DFT results

Q: What does DD-PBE0 on HSE06 geometries give for the Zr_i defect in Si (silicon) (charge 0, spin 1, about C3v symmetry, nucleus: Si with 4 Si at 2.33 to 2.35 Å, 4.54 Å from the atom with the most spin, mean of 6 alike) (remark: the ground state is unsure; not fully relaxed)?
A: The net spin on the atom (in its Voronoi cell) is 0.009 electrons.